With PET-OMat-S+D3(BJ) (machine-learned potential), we obtain for W2Se3Te [P3m1, trigonal] (P3m1 order with 20% unlike pairs) a total energy minus that of the P-3m1 configuration in which 20% of pairs are unlike of 0.016 meV atom⁻¹.